Computed values

HfGeTe4 (#36), neutral v_Te defect, under Te-rich growth conditions, 4a site at x = 0, y = 0.48, z = 0.47; r²SCAN+rVV10; E_form 0.6 eV
Cd3SiO5 (#129), F_O defect, Wyckoff site 2c, atomic coordinates 0.25, 0.25, 0.89; DFT-HSE06 (remark: further charges may be stable); (0/+) charge transition level above the VBM 2.50 eV; (0/+) charge transition level below the CBM 0.02 eV